Computed values

At the r2SCAN+SOC level, the In2Ba3Ge4(001) surface [C2/m, No. 12] (d_slab = 17.4 Å) shows a γ_surf of 0.5 J/m².
According to DFT (LDA), Sc substituting for Hf in HfGeO4 [P4/nbm] (1 in 8) has a total spin moment ms of the cell of 0.953 μB and a maximum atom-resolved spin moment of 0.041 μB.
According to DFT (r2SCAN), O_N in Ti6CN2 [P4_2/mnm, No. 136] (1-in-8 replacement) has a ΔE_sub of -1.6 eV.
At the DFT (r2SCAN) level, Ba_La in low-temperature orthorhombic NiLa2O4 (25% Ba substitution) shows a total spin moment ms of the cell of 3 μB and a maximum atom-resolved spin moment of 1.475 μB.
According to hybrid DFT (HSE06), the Ta2HfGe2(101) surface [P4/mbm, No. 127] (d_slab = 12.5 Å) (remark: doubtful: it includes the strain energy of another functional's geometry) has a γ_surf of 2.5 J/m².
At the TM level, the WTi2B2(100) surface [P4/mbm, No. 127] (d_slab = 9.0 Å) shows a DOS within ~0.2 eV of EF of 0.604 states/eV per atom.
According to DFT (r2SCAN), a (100) slab of plutonium(III) oxybromide (PuOBr) [P4/nmm, No. 129] (d_slab = 4.0 Å) (remark: doubtful: it includes the strain energy of another functional's geometry) has a γ_surf of 0.4 J/m².
According to DFT (PBEsol), the CuAg4(101) surface [P4/nmm, No. 129] (d_slab = 11.3 Å) has a γ_surf of 1.2 J/m².